First-principles data

Mg6SeS5 (P-62m) / HSE06 (remark: doubtful: it includes the strain energy of another functional's geometry) / energy of mixing from MgSe and MgS in the P63/mmc structure: 6.997 meV/atom